DFT results

According to DFT (r2SCAN), an O atom (bonded to 2 In and 1 Ga; 3.24 Å from the defect) at interstitial H (charge -1; as a hydroxyl; nearest metals Zn at 2.2 Å, Ga at 2.4 Å, Ga at 2.6 Å, In at 2.7 Å and Ga at 3.1 Å) in non-crystalline InGaZnO$_{4}$ (remark: not checked against measurements; a learned potential made the glass; the structure isn't a minimum in HSE06; metals trap two of the electrons, and in HSE06 such forms are almost never as stable as charge +1; includes a lasting rearrangement of the glass; without the cell's charged background, about 0.2 eV higher per unit of positive charge; with the core hole its sign may differ) has a ΔE$_{B}$(O 1s, initial state) with respect to the pristine-film O average of -0.32 eV and an initial-state chemical shift of the O 1s XPS binding energy from the same atom's defect-free value of -0.17 eV.